Calculated properties

Q: What does DFT (PBE) give for Ag8 Lu1 Na1 Sb4 (C2/m)?
A: The formation enthalpy is -0.16 eV atom⁻¹.